At the HSE06 level, monoclinic F$_{6}$K$_{2}$NaRu in P2$_{1}$/c shows a highest Ru on-site moment magnitude within atom-centered spheres of 0.65 μ_B.

At the HSE06 level, tetragonal BeCoI$_{4}$ in I$\bar{4}$ shows a highest Co on-site moment magnitude within atom-centered spheres of 2.61 μ_B.

According to HSE06, In3V2F9 in R-3c has a highest V on-site moment magnitude within atom-centered spheres of 1.51 μ_B.

According to HSE06, monoclinic BaBr$_{5}$Mn in C2/c has a highest Mn on-site moment magnitude within atom-centered spheres of 3.94 μ_B.

At the HSE06 level, orthorhombic CsK$_{2}$MoS$_{4}$ in Fmm2 shows a highest Mo on-site moment magnitude within atom-centered spheres of 0.56 μ_B.

At the HSE06 level, CeAg3Cl8 in #166 shows a highest Ag on-site moment magnitude within atom-centered spheres of 0.19 μ_B and a highest Cl on-site moment magnitude within atom-centered spheres of 0.17 μ_B.

At the HSE06 level, triclinic Cl$_{8}$H$_{2}$KPt in P$\bar{1}$ shows a highest Cl on-site moment magnitude within atom-centered spheres of 0.35 μ_B.

At the HSE06 level, orthorhombic Ag$_{2}$Cs$_{3}$O$_{4}$ in Cmcm shows a highest Ag on-site moment magnitude within atom-centered spheres of 0.41 μ_B and a highest O on-site moment magnitude within atom-centered spheres of 0.18 μ_B.

According to HSE06, triclinic F$_{7}$Mn$_{6}$O$_{5}$ in P1 has a highest Mn on-site moment magnitude within atom-centered spheres of 3.78 μ_B and a highest O on-site moment magnitude within atom-centered spheres of 0.11 μ_B.

At the HSE06 level, RbCuPdF5 in Pnma shows a highest Cu on-site moment magnitude within atom-centered spheres of 0.83 μ_B.

According to HSE06, mullite-type Mn$_{2}$O$_{5}$Sm (remark: 4f moments left out) has a highest Mn on-site moment magnitude within atom-centered spheres of 3.28 μ_B.

According to HSE06, orthorhombic CoF$_{11}$Rh$_{2}$ in Iba2 has a highest Co on-site moment magnitude within atom-centered spheres of 2.75 μ_B, a highest Rh on-site moment magnitude within atom-centered spheres of 0.76 μ_B and a highest F on-site moment magnitude within atom-centered spheres of 0.14 μ_B.

At the HSE06 level, monoclinic Ba$_{2}$CuF$_{14}$Mo$_{2}$ in C2/c shows a highest Mo on-site moment magnitude within atom-centered spheres of 1.05 μ_B and a highest Cu on-site moment magnitude within atom-centered spheres of 0.79 μ_B.

According to HSE06, Li5Co2MnO8 in P1 has a highest Mn on-site moment magnitude within atom-centered spheres of 2.58 μ_B and a highest Co on-site moment magnitude within atom-centered spheres of 0.95 μ_B.

At the HSE06 level, monoclinic ordered MnBr$_{0.5}$Cl$_{1.5}$ in C2/m shows a highest Mn on-site moment magnitude within atom-centered spheres of 4.50 μ_B.

According to HSE06, (NH4)2NaFeF6 in Fm-3m has a highest Fe on-site moment magnitude within atom-centered spheres of 4.10 μ_B.

At the HSE06 level, monoclinic Bi$_{2}$F$_{11}$Mn in C2/c shows a highest Mn on-site moment magnitude within atom-centered spheres of 2.46 μ_B.

At the HSE06 level, rhombohedral Br$_{6}$MgMnRb$_{2}$ in R$\bar{3}$m shows a highest Mn on-site moment magnitude within atom-centered spheres of 4.54 μ_B.

According to HSE06, monoclinic BrMnO$_{4}$Tc in C2/m has a highest Mn on-site moment magnitude within atom-centered spheres of 4.23 μ_B.

According to HSE06, monoclinic CsCuF$_{6}$Ru in C2/c has a highest Cu on-site moment magnitude within atom-centered spheres of 0.83 μ_B and a highest Ru on-site moment magnitude within atom-centered spheres of 0.65 μ_B.

At the HSE06 level, Ag5CuF8 in I-4 shows a highest Cu on-site moment magnitude within atom-centered spheres of 0.81 μ_B and a highest Ag on-site moment magnitude within atom-centered spheres of 0.57 μ_B.

According to HSE06, monoclinic CuO$_{8}$P$_{2}$Ti in P2$_{1}$/m has a highest Cu on-site moment magnitude within atom-centered spheres of 0.77 μ_B.

At the HSE06 level, RbK2CeCl6 in #14 shows a highest Ce on-site moment magnitude within atom-centered spheres of 0.98 μ_B.

According to HSE06, monoclinic Cl$_{3}$FV$_{2}$ in C2/m has a highest V on-site moment magnitude within atom-centered spheres of 2.27 μ_B.